DFT results

| Crystal | Space group | Method | Incompressibility [GPa] |
|---|---|---|---|
| ordered WTe₁.₂₅S₀.₇₅ | Cm, #8 | rVV10 | 44 |
| Cd5SeTe4 | I-4m2 | MACE-MPA-0 (machine-learned potential) | 34 |
| CuAg₃Cd₂Ge₂Te₈ | C2, #5 | PET-MAD-S 1.6+D3(BJ) (machine-learned potential) | 46 |
| Ta₅W₄Zn | P4/mmm, #123 | SevenNet-l3i5 (machine-learned potential) | 233 |
| Ta₃Nb₄C₃N₄ | P3m1, #156 | PET-OMat-S (machine-learned potential) | 302 |
| PtNiGa | C2/m, #12 | DFT (PBEsol) | 210 |
| Y₃Sc₃In₂N₈ | P2/m, #10 | MACE-MPA-0 (machine-learned potential) | 166 |
| SrSi₇P₁₀ | P1, #1 | PET-OMat-S+D3(BJ) (machine-learned potential) | 57 |